Calculated properties

Calculations on trigonal Ni4Co3RuGe4 (P3m1) with r2SCAN (remark: doubtful) yield a formation energy from the elements of -0.09 eV atom⁻¹.

With MACE-MPA-0 (machine-learned potential), we obtain for orthorhombic NbPb2ScO6 (Amm2) a volume of 14.5 Å^3/atom.

With GW (G0W0@PBE), we obtain for rhombohedral KCl3 (R-3m) a calculated lowest direct bandgap of 6.080 eV.

With HSE06, we obtain for monoclinic AgCuSbO3 (Pc) (remark: doubtful) a harmonic mean of the directional hole effective masses of 4.297 mₑ.